DFT results

Within r2SCAN meta-GGA, Mo₂C (molybdenum hemicarbide) (Pbcn) (ζ-Fe₂N-type, axis choice a < c < b, pulled along [001] under uniaxial-stress conditions) is found to have a strain energy (at 1% tensile strain) of 1.5 meV/atom, a strain energy (at 2.5% tensile strain) of 9.1 meV/atom, a strain energy (at 5% tensile strain) of 34.6 meV/atom, a strain energy (at 7.5% tensile strain) of 73.8 meV/atom, a strain energy (at 10% tensile strain) of 123.7 meV/atom and a strain energy (at 12.5% tensile strain) of 180.9 meV/atom.
Within r2SCAN meta-GGA, an ordered alloy with Si on 1 of 16 Mo sites in Mo (Im-3m) (neutral Mo15Si cell of symmetry Pm-3m, in tension along [100], other stresses relaxed) is found to have a strain energy (at 15% tensile strain) of 248.1 meV/atom.
Within r2SCAN meta-GGA, BAs (boron monoarsenide) (F-43m) (compression ∥ [110], all other σ_ij = 0) is found to have a strain energy (at 0.8% compressive strain) of 0.9 meV/atom, a strain energy (at 2% compressive strain) of 5.7 meV/atom, a strain energy (at 4% compressive strain) of 23.8 meV/atom, a strain energy (at 6% compressive strain) of 55.9 meV/atom, a strain energy (at 8% compressive strain) of 104.0 meV/atom and a strain energy (at 10% compressive strain) of 169.9 meV/atom.
Within r2SCAN meta-GGA, a periodically ordered alloy containing 1 N_Si per 16 Si lattice sites in Si (elemental silicon) (Fd-3m) (electrically neutral R3m cell of Si₁₅N, shear loading along [11-2] on (111), fully relaxed apart from the imposed shear) (remark: the cell distorts with no load, and only one orientation of that was followed) is found to have a strain energy (at 1.4% shear strain) of 0.6 meV/atom, a strain energy (at 3.5% shear strain) of 3.4 meV/atom, a strain energy (at 7% shear strain) of 13.0 meV/atom, a strain energy (at 10.5% shear strain) of 28.0 meV/atom, a strain energy (at 12.2% shear strain) of 37.2 meV/atom and a strain energy (at 14% shear strain) of 47.4 meV/atom.